formula; case; functional; remark; result
interstitial H in the near-interface region of a pseudomorphic In₀.₅Ga₀.₅P/GaAs(001) heterostructure; site 7.1 Å into the GaAs layer from interface 1, +1 charge state bonded to 1 As + 1 Ga, -1 charge state bonded to 1 Ga; TASK; "one site in one model; a metastable level in HSE06; the same calculation in HSE06 missed its lab check"; "thermodynamic charge-state transition energy (+1/0) from the valence band top of GaAs 1.21 eV; thermodynamic charge-state transition energy (0/-1) from the valence band top of GaAs 0.34 eV"
oxygen vacancy near the interface between HfO₂ and Ga-terminated GaAs(001); 1.1 Å into the amorphous HfO2 from interface 2, the lower cation-terminated (001) face of GaAs against HfO2, at a site bonded to 1 Ga + 2 Hf; HISS; "one site in one model; one charge is only metastable; includes a wider rearrangement of the stack; the defect moves or rebonds away from this site; not converged with the cell's size; a lower structure may be missing; the same calculation in HSE06 missed its lab check"; "thermodynamic charge-state transition energy (+2/+1) from the valence band top of GaAs 3.96 eV; thermodynamic charge-state transition energy (+2/0) from the valence band top of GaAs 2.21 eV"
single arsenic vacancy near the interface of fully strained Al₀.₂₅Ga₀.₇₅As on (001)-oriented GaAs; 9.2 Å into the GaAs from interface 1, site bonded to 4 Ga; r²SCAN; "one site in one model; one charge is only metastable; the same calculation in HSE06 missed its lab check"; "thermodynamic charge-state transition energy (+3/+2) from the valence band top of GaAs -0.16 eV; thermodynamic charge-state transition energy (+3/+1) from the valence band top of GaAs -0.28 eV; thermodynamic charge-state transition energy (+2/+1) from the valence band top of GaAs -0.40 eV"
normal As-As bond with 2 extra F atoms near the Al₂O₃/GaAs(001) interface with As termination; 1.0 Å below the upper Al₂O₃/As-terminated GaAs(001) interface (interface 1), in the GaAs; TASK; "one site in one model; one charge is only metastable; the passivant doesn't stay bonded at the defect; the defect moves or rebonds away from this site; the same calculation in HSE06 missed its lab check"; "thermodynamic charge-state transition energy (0/-2) from the valence band top of GaAs -1.18 eV; thermodynamic charge-state transition energy (-1/-2) from the valence band top of GaAs -2.67 eV"